CH₂ on clean Mo(110), intact molecule, surface coverage 0.89 nm^-2 / rev-vdW-DF2 / shortest C-Mo bond length between adsorbate and surface 2.19 Å